Calculated properties

r²SCAN run on AgLa₂Zn₃Al₄ in P4̄m2, #115 finished: electrical resistivity at 300 K = 18.4 μΩ-cm
PBEsol run on LiYCu4 in F-43m finished: lowest optical phonon frequency at Γ (imaginary shown as negative) = 129.3 cm-1
PET-OMat-S (machine-learned potential) run on Na2SrPbBr6 in R3 finished: lowest optical phonon frequency at Γ (imaginary shown as negative) = 43.82 cm-1
PBEsol run on ordered AlAs₀.₅Sb₀.₅ in C222, #21 finished: bulk elastic modulus = 62 GPa
HSE06 run on Rb2SnGeSbBi in Cm finished: heat of formation = -0.27 eV per atom
LDA run on MgSnF6 in R-3 finished: average volume per atom = 10.6 Å³/atom
MACE-MPA-0+D3(BJ) (machine-learned potential) run on Sr₂Ca₂IBr₇ in Cm, #8 finished: heat of formation = -2.34 eV per atom
r²SCAN run on Rb₂PdAsP in P2₁/m, #11 finished: minimum first-shell coordination distance d_min of P = 2.290 Å, maximum first-shell bond length around phosphorus = 2.404 Å